crystal, symmetry, case, theory, remark, planar fault energy [mJ/m²]
InN, P6_3mc, "IDB* configuration of the (10-10) inversion domain boundary, normal strain of +3% across the plane (positive = tensile), σ_⊥ held at the resulting value and its work included", PBEsol on r²SCAN geometries, not checked against measurements, 166
GaSb, F-43m, "intrinsic stacking fault on (111), with 2×10²⁰ free electrons per cm³", HSE06 on r²SCAN geometries, not checked against measurements, 44.0
Si, Fd-3m, "intrinsic-type stacking fault on the (111) plane, normal strain of +3% across the plane (positive = tensile), σ_⊥ held at the resulting value and its work included", r²SCAN, not checked against measurements, 33.6
BN, P63mc, "prismatic stacking fault on (11-20), with a shift of 1/2[1-101]", HSE06 on r²SCAN geometries, not checked against measurements, 2327
GaP, F-43m, "coherent twin boundary on (111), a rotation twin, under 2% compressive biaxial strain in the plane", HSE06 on r²SCAN geometries, not checked against measurements, 10.0
C, Fd-3m, coherent twin boundary on (111), HSE06 on r²SCAN geometries, not checked against measurements, 134
ZnO, P6_3mc, "(0001) I2 intrinsic stacking fault, at an electron carrier density n_e of 2×10^20 cm^-3", HSE06 on r²SCAN geometries, not checked against measurements, 79.0
ZrN, Fm-3m, cation-plane coherent twin interface on (111), LDA on r²SCAN geometries, not checked against measurements, 135
CdSe, P6_3mc, (0001) extrinsic stacking fault, PBEsol on r²SCAN geometries, not checked against measurements, -4.7
AlN, P6_3mc, "IDB* configuration of the (10-10) inversion domain boundary, in-plane biaxial strain of +2% (positive = tensile)", r²SCAN, not checked against measurements, 170
CdTe, F-43m, "antiphase boundary with (110) as its boundary plane, with an in-plane translation away from the ideal structure", HSE06 on r²SCAN geometries, not checked against measurements, 1001
SiC, P6_3mc, (0001) I2 intrinsic stacking fault, LDA on r²SCAN geometries, -, -35.4